Computed values

| Formula | Symmetry | Case | Method | Remark | Result |
|---|---|---|---|---|---|
| Pt8Te | I4/mmm | (001) surface, 5.9 Å film | HSE06 | - | theoretical band gap 0.0 eV |
| tetragonal Ni<sub>3</sub>Ir | P4/mmm | (110) facet, 7.3 Å thick film | LDA | doubtful: it includes the strain energy of another functional's geometry | surface energy 3.3 J/m2 |
| Al2MoO6 | P42/mnm | (001) surface, 17.1 Å film | PBEsol | - | surface energy 1.5 J/m2 |
| MgPbSe2 | R3m | (11-20) surface, 8.0 Å film | r²SCAN+rVV10 | - | ionization energy 5.0 eV |
| monoclinic GaAlLi<sub>2</sub>Se<sub>4</sub> | C2 | - | PBEsol | doubtful: it relaxed to a cell whose proportions differ from the given one's by over 8% | theoretical band gap 2.5 eV |
| Se4TeO | C2 | - | EV93 | - | mean electron mass 0.58 m_e |
| tetragonal AgAuZr<sub>2</sub> | I4/mmm | substitutional zinc impurity at the silver site (Zn<sub>Ag</sub>), sublattice concentration 1/8 | PBEsol | - | density of states within about 0.4 eV of the Fermi level 0.920 states/eV per atom |
| monoclinic Sn<sub>2</sub>Ge<sub>3</sub> | Cm | neutral antisite tin on the germanium sublattice (Sn<sub>Ge</sub>) (site 2 of 6), 30-atom supercell | HSE06 | - | density of states within about 0.4 eV of the Fermi level 0.032 states/eV per atom |
| tetragonal Ir<sub>5</sub>CrV<sub>4</sub> | P4/mmm | (110) facet, 7.6 Å thick film | r²SCAN+rVV10 | - | density of states within about 0.2 eV of the Fermi level 1.147 states/eV per atom |
| Mo<sub>3</sub>W<sub>2</sub>S<sub>2</sub>Se<sub>8</sub> | - | substitutional vanadium impurity at the molybdenum site (site 3 of 3) in a sheet, sublattice concentration 1/6 | PBEsol | doubtful | net spin moment of the cell 0.325 μB; largest spin moment on one atom 0.101 μB |
| MgCu2SnTe4 | P-42m | neutral Cu vacancy, 32-atom cell, from the pure elements | HSE06 | doubtful: it includes the strain energy of another functional's geometry | defect formation energy 1.2 eV |
| monoclinic HgSn<sub>2</sub>PbTe<sub>4</sub> | P2/m | - | r2SCAN | - | density of states within about 0.4 eV of the Fermi level 0.333 states/eV per atom |
| MgCdS2 | Pna21 | (010) surface, 4.1 Å film | HSE12 | - | theoretical band gap 4.2 eV |
| Zr2Nb2CN | P4mm | neutral Zr vacancy (next to 1 N), 24-atom cell, from the pure elements | r2SCAN | - | defect formation energy 2.9 eV |
| rhombohedral Al<sub>7</sub>Au<sub>2</sub>Sr<sub>3</sub> | R-3m | - | optB88-vdW | - | density of states within about 0.4 eV of the Fermi level 0.405 states/eV per atom |
| rhombohedral InSc<sub>3</sub>S | R-3m | substitutional germanium impurity at the indium site (Ge<sub>In</sub>), sublattice concentration 1/7 | r2SCAN | - | change in volume per atom -0.141 % |
| orthorhombic Ni<sub>4</sub>Pt<sub>3</sub> | Immm | (010) facet, 8.9 Å thick film | r2SCAN | - | mean distance to the nearest neighbour 2.514 Å; distance between the film's outermost nuclei 7.115 Å; shortest distance between two atoms 2.449 Å |
| monoclinic BiPbO<sub>2</sub>F | P2<sub>1</sub>/m | neutral vacancy on the fluorine sublattice (V<sub>F</sub>), 30-atom supercell | r²SCAN+rVV10 | - | net spin moment of the cell 1 μB; largest spin moment on one atom 0.080 μB |
| trigonal SnGeTe<sub>3</sub> | P-31m | neutral antisite tellurium on the tin sublattice (Te<sub>Sn</sub>), relative to the pure elements, supercell of 30 atoms | HSE06 | doubtful: it includes the strain energy of another functional's geometry | defect formation energy 1.0 eV |
| Ba2SrAl2As4 | C2/m | (010) surface, 6.2 Å film | HSE12s | - | electron affinity 2.7 eV |
| rhombohedral AgNaF<sub>2</sub> | R-3m | substitutional mercury impurity at the sodium site (Hg<sub>Na</sub>), sublattice concentration 1/7 | r²SCAN+D4 | doubtful | net spin moment of the cell 0.481 μB; largest spin moment on one atom 0.103 μB |
| orthorhombic ZnCd<sub>3</sub>O<sub>4</sub> | Cmmm | - | MACE-MPA-0 (machine-learned potential) | - | energy of formation -1.2 eV/atom |
| triclinic Al<sub>2</sub>Ga<sub>3</sub>InAs<sub>2</sub>Sb<sub>4</sub> | P1 | - | PBEsol | - | median energy of the optical transitions 3.111 eV; energy of mixing from Ga2AlAsSb2 and In2AlAsSb2 in the Cm structure -0.914 meV/atom |
| tetragonal CuIr<sub>3</sub>Hf<sub>4</sub> | I4/mmm | - | r2SCAN | - | density of states within about 0.4 eV of the Fermi level 0.547 states/eV per atom |
| rhombohedral SnSrNa<sub>2</sub>I<sub>6</sub> | R3 | - | HISS | - | theoretical widest gap near the Fermi level 3.974 eV; theoretical gap between filled and empty levels 3.974 eV |
| monoclinic ZnNiLa<sub>2</sub>O<sub>6</sub> | C2/m | neutral vacancy on the oxygen sublattice (V<sub>O</sub>) (5-fold site), 40-atom supercell | HSE06 | doubtful: a hybrid seldom loses a moment, so this one has probably kept a false state from its start | theoretical gap between filled and empty levels 0.117 eV; net spin moment of the cell 0.000 μB; largest spin moment on one atom 0.790 μB |
| VPtSe4 | - | sheet | HSEsol | - | theoretical widest gap near the Fermi level 1.220 eV; theoretical gap between filled and empty levels 1.220 eV; largest spin moment on one atom 1.378 μB |
| tetragonal Cu<sub>5</sub>Rh | P4/mmm | (110) facet, 5.5 Å thick film | r2SCAN | doubtful | density of states within about 0.2 eV of the Fermi level 0.791 states/eV per atom |
| tetragonal Ga<sub>2</sub>AgLa<sub>2</sub> | P4/mbm | - | PET-OMAD-S (machine-learned potential) | - | shear modulus (Hill average) 25.73 GPa; Young's modulus (Hill average) 68.11 GPa; elastic constant C11 79.74 GPa; elastic constant C12 58.04 GPa; elastic constant C13 47.72 GPa; elastic constant C33 116.4 GPa |
| hexagonal Ir<sub>3</sub>HfCa<sub>2</sub> | P6<sub>3</sub>/mmc | - | r2SCAN | - | density of states within about 0.4 eV of the Fermi level 0.598 states/eV per atom |
| hexagonal PdNiPt<sub>8</sub>La<sub>2</sub> | P-6m2 | - | HSE06 | - | density of states within about 0.4 eV of the Fermi level 0.547 states/eV per atom; shear modulus (Hill average) 74.59 GPa; Young's modulus (Hill average) 197.2 GPa; highest zone-centre vibration of the computed cell 267.2 cm⁻¹; Poisson's ratio (Hill average) 0.322; longitudinal speed of sound in a polycrystal 4.303 km/s |
| cubic IrK<sub>2</sub>RbH<sub>6</sub> | Fm-3m | - | r2SCAN | - | lattice constant a 8.499 Å |